The (100) surface of AuCu (space group I4₁/amd, #141) (11.3 Å film) was studied in HSE06 (remark: doubtful: it includes the strain energy of another functional's geometry), where its surface energy equals 1.1 J/m2.
The (110) surface of Sr2AgZn (space group P4/mmm) (5.4 Å film) was studied in PBEsol, where its surface energy equals 0.6 J/m2.
The (112̄0) surface of HfCu₂ (space group P6/mmm, #191) (12.7 Å film) was studied in r2SCAN, where its surface energy equals 2.2 J/m2.
The (100) surface of V₃PtN (space group C2/m, #12) (13.2 Å film) was studied in r2SCAN+SOC (remark: doubtful: it includes the strain energy of another functional's geometry), where its surface energy equals 2.7 J/m2.